{"formula": "Y2Re2CSi2", "sg": "C2/m", "case": "at 3 GPa", "xc": "DFT-PBEsol", "volume [Å^3/atom]": 16.4}